PBE+D3(BJ) gives ordered AsSbS1.5Te1.5 in Cm, no. 8 an average As-site bond length (6 nearest neighbors) of 2.756 Å.